First-principles data

GGA-PBE predicts that AlSc2Ga3N6 (P3m1) (remark: doubtful: it includes the strain energy of another functional's geometry) has a ΔH_f of -0.97 eV per atom. GGA-PBE predicts that Ga₂AlBN₄ (Cm) (remark: doubtful: it includes the strain energy of another functional's geometry) has a ΔH_f of -0.23 eV per atom. MACE-MPA-0 (machine-learned potential) predicts that BAl5N6 (P3m1) has a ΔH_f of -1.23 eV per atom. MACE-MPA-0 (machine-learned potential) gives SnSiO4 (Pmn21) a ΔH_f of -2.16 eV per atom. SevenNet-l3i5+D3(BJ) (machine-learned potential) predicts that Na₃ZrF₈ (Cmcm) has a ΔH_f of -2.99 eV per atom. GGA-PBE gives W₃TaGe₂Si₆ (C2/m) a ΔH_f of -0.24 eV per atom. MACE-MPA-0 (machine-learned potential) gives ordered Ga₀.₅Al₀.₅N (P3m1) a ΔH_f of -0.99 eV per atom. rSCAN predicts that TaHfSe₄ (P2/m) (remark: doubtful: it includes the strain energy of another functional's geometry) has a ΔH_f of -1.20 eV per atom. GGA-PBE predicts that DyY₂CoGe₂ (Pnma) has a ΔH_f of -0.74 eV per atom. PBE+U gives Li₃GdCl₆ (C2/c) a ΔH_f of -2.37 eV per atom. GGA-PBEsol gives Sr₅CaSnGeO₂ (Amm2) a ΔH_f of -1.55 eV per atom. WC gives CdSiO3 (R32) a ΔH_f of -1.92 eV per atom. In the lab, CdSiO3 (phase not stated) shows a formation enthalpy of -1189 kJ/mol, or -2.465 eV/atom (298 K). LDA predicts that Pb₂HfSnO₆ (P4mm) (remark: doubtful: it includes the strain energy of another functional's geometry) has a ΔH_f of -2.29 eV per atom. r2SCAN+rVV10 predicts that SnTa₂CGe₂ (P3m1) (remark: doubtful: it includes the strain energy of another functional's geometry) has a ΔH_f of 0.40 eV per atom. PBE+D3(BJ) predicts that high quartz (silica) (remark: doubtful: it includes the strain energy of another functional's geometry) has a ΔH_f of -2.69 eV per atom. Experiment gives SiO2 (quartz α) a formation enthalpy of -910.9 kJ/mol. r2SCAN+D3(BJ) gives HfZr3O8 (Pmm2) a ΔH_f of -3.73 eV per atom.